Computed values

crystal	space group	system	method	remark	result
Cu2CdPbS4	I-42m	-	r²SCAN	-	ΔHf -0.45 eV atom⁻¹
InGa2N3	P3m1	-	PBEsol+D3(BJ)	-	computed band gap 0.44 eV
Sc2CF2	R-3m, no. 166	+0.75% biaxial strain in the (0001) plane	r2SCAN+D3(BJ)	without LO-TO splitting	highest-frequency Γ mode without LO–TO splitting 676 cm⁻¹
ordered K0.25Rb0.75SrBi	I4mm, no. 107	+3.6% biaxial strain in the (001) plane	GGA-PBEsol	-	computed band gap 0.52 eV
MnPd2	Immm, no. 71	-	r²SCAN	not the ground state; doubtful; without LO-TO splitting	highest-frequency Γ mode without LO–TO splitting 203 cm⁻¹
MgCN2	C2/m	-	PET-OMAD-S (machine-learned potential)	-	mean atomic volume 10.8 A^3/atom
BaAgZn2Ga	Imm2, no. 44	at 3 GPa	HSE	-	computed band gap 0.00 eV
Li2TlBiO4	I-42m, no. 121	-	MACE-MPA-0 (machine-learned potential)	-	bulk modulus B0 51 GPa
NaLuS2	R-3m, no. 166	-	r²SCAN	-	ΔHf -2.12 eV atom⁻¹
Sr6ZrO8	Fm-3m	+4.5% uniaxial strain along [111]	r²SCAN	-	computed band gap 4.11 eV
ordered Cs0.75Rb0.25I	Cmmm, no. 65	on the lattice of Cs3RbBr4	HSE	-	computed minimum direct energy gap 5.161 eV
TlHCl2	R-3m, no. 166	-	DFT-LDA	-	mean atomic volume 29.6 A^3/atom
SrCaNCl	R-3m, no. 166	-	DFT-LDA	-	computed band gap 1.99 eV
CaB2S4	Cccm, no. 66	-	HSE	-	computed minimum direct energy gap 3.324 eV
Li2CaSi	F-43m	-	r²SCAN	-	mean atomic volume 19.9 A^3/atom
In2AlSb3	C2221, no. 20	-	r²SCAN	-	mass density 5.197 g cm⁻³; ⟨dNN⟩ 2.733 Å; unit-cell edge length a 6.428 Å; lattice constant b 19.25 Å; c-axis length 6.423 Å; mean distance d_avg of the 4 nearest atoms from the Sb site 2.783 Å